Ru-rich (1 0 0) antiphase boundary with displacement vector 1/2[1 -1 1] in CsCl-type RuAl / PBEsol + Landauer transport (remark: the same calculation in r2SCAN missed its lab check on pure metals' clean boundaries) / resistance-area product 3.54 fΩ m² / mean electron reflection probability 81.9 % / Landauer conductance divided by cross-sectional area 0.2314 ×10¹⁵ S/m²
the (11-25)[1-100] symmetric tilt grain boundary in hcp Hf / PBEsol+SOC + Landauer transport (remark: the same calculation in r2SCAN missed its lab check; a lower structure may exist; may depend on the cell's size) / resistance-area product 2.81 fΩ m² / mean electron reflection probability 61.6 % / Landauer conductance divided by cross-sectional area 0.2190 ×10¹⁵ S/m²